Calculated properties

| crystal | case | functional | remark | ΔEB(B 1s) relative to the perfect crystal [eV] |
|---|---|---|---|---|
| hexagonal BN | V_N–Be_B, at the measured lattice, charge -2, atom: B with 2 N at 1.51 to 1.58 Å, 1 B at 1.92 Å and 1 Be at 2.10 Å, 1.2 Å from the defect | HSE06 ΔSCF on r2SCAN geometries | such values missed their lab check, which had only other elements | -3.50 |